| Crystal | Symmetry | Case | Functional | Remark | Surface energy per unit area [J/m²] |
|---|---|---|---|---|---|
| monoclinic Au3Ba10I17 | P2_1/m | (101) slab | r2SCAN+rVV10 | perhaps lowered by a distortion | 0.35 |
| hexagonal NbRaO3 | P6_3/mmc | (11-21) slab | r2SCAN+rVV10 | - | 1.38 |
| LiGaSe2 | P3m1 | (11-21) surface | r2SCAN+rVV10 | - | 0.32 |
| β-TaON | P2_1/c | (111) slab | DFT (r2SCAN) | - | 1.57 |